Simulation summary

compound  symmetry  case  method  resistivity from phonons at 300 K (in the basal plane) [μΩ cm]  resistivity from phonons at 300 K (along c) [μΩ cm]  electron-phonon coupling constant λ  electrons' mean free path at 300 K [nm]
ScTiCu4In2  P4/mmm  -  r²SCAN  15.05  14.54  0.193  12.54
Zr2NbMoC3  R3m  on the lattice of Ta2NbMoC3  r²SCAN  29.39  157.4  0.530  4.823